We ran GFN1-xTB (tight binding) on W₄S₃Se₅ in P3m1 (+0.75% uniaxial strain along [0001]) and found that its volume per atom is 18 Å3/atom.
We ran PBE on NaLaBiI in P4/mmm and found that its compression modulus is 31 GPa.